DFT results

Compound & Space group & System & Theory & Result \\
\hline
tetragonal TiPt$_{8}$ & I4/mmm, tetragonal & - & r2SCAN+rVV10 & B$_{0}$ 279 GPa \\
CaAl2Ge2 & P-3m1 & (10-11) surface & r²SCAN & surface energy γ 0.7 J/m² \\
LaIr2B2 & Fddd & - & r2SCAN+rVV10 & B$_{0}$ 202 GPa \\
monoclinic Ca$_{2}$Pd$_{2}$Sn & C2/c, monoclinic & neutral Sn vacancy & r²SCAN & change in total cell magnetization due to one vacancy 0.00 μB \\
(001)-oriented C54 titanium disilicide surface & Fddd, orthorhombic & - & GGA-PBEsol & surface energy γ 2.1 J/m² \\
Ta3Ga2 & P4/mbm & - & a learned potential, on slabs that it relaxed and DFT didn't & mean surface energy γ of the equilibrium morphology (slabs relaxed by ML force field, not by DFT) 2.71 J/m²; fractional contribution of the dominant facet family to the Wulff surface area, using MLFF-relaxed rather than DFT-relaxed slabs 52.5 %; flatness of the equilibrium crystal shape from slabs relaxed with a machine-learning potential rather than DFT 1.01; equilibrium morphology elongation (slabs optimised with an ML potential, not with DFT) 1; ECS sphericity from MLFF-relaxed slabs without DFT relaxation 0.97 \\
orthorhombic Ga$_{2}$SnO$_{4}$ & Ama2, orthorhombic & - & r²SCAN & rigidity modulus 24 GPa; Young's modulus 64 GPa \\
HoSbO4 & P-1 & (10-2) surface & r²SCAN & surface energy γ 1.4 J/m² \\